DFT results

DFT (r2SCAN) gives a C_O center in pyrite-type RuO2 (1-in-16 replacement) an a-axis length of 4.850 Å, a mean distance between the dopant and its 3 nearest neighbours of 1.942 Å and a lattice volume change on a per-atom basis of 0.740 %.
DFT (LDA) gives CoCuInBi [Pmn21] a cell volume per atom of 16.9 Å3/atom.